First-principles data

SCAN0 gives rhombohedral potassium barium tin iodide (K2BaSnI6) (R3) a calculated bandgap energy of 4.5 eV.
EAM (force field) gives Ti4WNi3 (P4/mmm) (remark: doubtful: it relaxed to a cell whose proportions differ from the given one's by over 8%) a VRH shear modulus G of 55.57 GPa, an isotropic Young's modulus in the Voigt–Reuss–Hill (VRH) scheme of 147.8 GPa, a C11 of 184.7 GPa, a C12 of 126.1 GPa, a C13 of 128.0 GPa and a C33 of 168.2 GPa.
HSE predicts that MgLu3Y2 (P4/mmm) has a min. optical phonon freq. at Γ (imag. as negative) of 49.29 cm^-1.
rev-vdW-DF2 predicts that monoclinic ordered SnS0.25Te0.75 (C2/m) (remark: doubtful: so small a gap may close between the k-points) has a calculated bandgap energy of 0.0 eV.
LDA (VWN) predicts that CaGeF6 (R-3) (on the lattice of SrGeF6) has a calculated direct band gap of 5.960 eV.
rVV10 gives hexagonal hafnium ditelluride (P63mc) a volume of 32 Å³ per atom.
r²SCAN gives Rb2SnH6 (P-3m1) a hole effective mass mh* harmonically averaged over directions of 0.930 m_0.
HSE12s gives cubic intermetallic MnCo2Sn (Fm-3m) ([110]–[001] shear strain: +3.38%) (remark: doubtful; without LO-TO splitting) an ω_max(Γ) of 222 cm^-1.
LDA gives Pb2Br2ICl (Pm) (remark: doubtful: it includes the strain energy of another functional's geometry) an energy relative to the composition-weighted average of PbBrI and PbBrCl in their P21/m forms of 24.44 meV per atom.
GGA-PBEsol gives cubic francium cadmium chloride (FrCdCl3) (Pm-3m) a static dielectric constant κ of 11.
HSE predicts that trigonal cobalt platinum tungsten phosphide (CoPtW2P4) (P-3m1) has a volume of 14 Å³ per atom.
MS0 predicts that Co2Sn3Pb (Fmm2) has a mean density of states in a window of roughly ±0.2 eV centred on EF of 0.444 states/eV per atom.